- Sn3InMgCs3 in P21/m, element: In: r2SCAN, with a core hole average In 3d5/2 core-electron binding energy (CEBE) in the core-hole approach 443.37 eV, span of 3d5/2 XPS binding energies over all indium sites 0.00 eV